Within RPBE//r2SCAN+rVV10, the reaction O-Ta(NMe2)3(OH)* + H2O → O-Ta(NMe2)2(OH)2* + HNMe2 (co-reactant's ligand exchange; following O-H* + Ta(NMe2)5 → O-Ta(NMe2)4* + HNMe2 and then O-Ta(NMe2)4* + H2O → O-Ta(NMe2)3(OH)* + HNMe2; the grafted Ta is bonded to one O of the surface) on α-cristobalite SiO2(101) with 4.9 single silanols per nm² (1.63 nm² cell) (remark: r2SCAN+rVV10 missed its lab check on barriers) is found to have a barrier height ΔE‡ referenced to the adsorbed reactant state of 0.78 eV, an energy of the transition state with respect to the infinitely separated reactants of 0.38 eV, a reverse barrier height measured from the adsorbed product state of 1.17 eV and an overall E_a (max. rise from any state to a later state, incl. desorption) of 0.78 eV.